BaHfO8P2 (C2/m, no. 12) / r²SCAN / r2SCAN electronic dielectric constant 2.83
Lu2Se3 (Cmcm) / r²SCAN / density 7.96 g/cm^3 / cohesive energy of the solid 5.27 eV/atom